DFT results

DFT-PBEsol predicts that Pd8InB (space group P-3m1) has a shear modulus of 54 GPa and a Young's modulus of 148 GPa.

r2SCAN+U gives La4V3SiO16 (space group No. 5) a shear modulus of 33 GPa and a Young's modulus of 91 GPa.

DFT-r2SCAN gives TlTaO4 (space group No. 13) a shear modulus of 54 GPa and a Young's modulus of 145 GPa.

DFT-r2SCAN gives HfNb31Ge15B (space group No. 8) a shear modulus of 101 GPa and a Young's modulus of 256 GPa.